Compound, Symmetry, Method, Remark, Result
Ir6NiFe, "P4/mmm, No. 123", r2SCAN, "metallic, and in good metals electrons carry most of the heat", bulk over shear modulus 1.91; longitudinal sound speed 5.22 km/s; transverse sound speed 2.90 km/s; mean sound speed 3.23 km/s; Debye temperature 402 K; minimum lattice thermal conductivity 1.1 W/(m K)
BaSnTe2F, P4/nmm, r²SCAN+rVV10, -, mean Bader basin volume (Ba) 25.1 Å³; mean Bader basin volume (Sn) 24.1 Å³; mean Bader basin volume (Te) 40.7 Å³; mean Bader basin volume (F) 14.9 Å³
CrSrKBr6, "P-31c, No. 163", r²SCAN+U+rVV10, -, mean Bader basin volume (K) 21.9 Å³; mean Bader basin volume (Sr) 19.9 Å³; mean Bader basin volume (Cr) 10.3 Å³; mean Bader basin volume (Br) 40.7 Å³
rock salt plutonium phosphide, -, r2SCAN, -, nearest neighbours (Pu–P) 2.86 Å
BaRhZnGa2, P4/mmm, r2SCAN, -, elastic constant (C11) 190 GPa; elastic constant (C12) 22.9 GPa; elastic constant (C13) 17.4 GPa; elastic constant (C33) 173 GPa; elastic constant (C44) 23.4 GPa; elastic constant (C66) 24.5 GPa
Sn2ZrCu2S5, "C2/m, No. 12", r2SCAN, -, shear modulus 27.5 GPa; Young's modulus 67.7 GPa; Poisson ratio 0.23; density 4.97 g/cm³; hydrostatic bulk modulus 38.9 GPa; universal anisotropy index 1.3
Pd7In2Ga2, P-1, r2SCAN, -, states at the Fermi level per eV per atom of its element (Pd 4d) 0.24; states at the Fermi level per eV per atom of its element (In 5s) 0.067; states at the Fermi level per eV per atom of its element (In 5p) 0.38; states at the Fermi level per eV per atom of its element (Ga 4s) 0.074; states at the Fermi level per eV per atom of its element (Ga 4p) 0.36
Fe9NbSc2, "R-3m, No. 166", r2SCAN, -, site moments (Sc) -0.59 μB; site moments (Nb) -1.09 μB